Computed values

At the r²SCAN on HSE06 geometries level, a complex of a nitrogen atom occupying an oxygen lattice site and a zinc atom occupying an indium lattice site in cubic In₂O₃ (charge +3, spin 1/2, on the In site with 6 O at a mean 2.19 Å, about C1 symmetry, nucleus: In with 6 O at 2.11 to 2.36 Å, 3.43 Å from the atom with the most spin) (remark: the isotropic part lacks core polarization) shows an isotropic part of the ¹¹⁵In hyperfine interaction of 43.8 MHz and an axial hyperfine parameter b for indium-115 (with A∥ = a + 2b) of 3.98 MHz.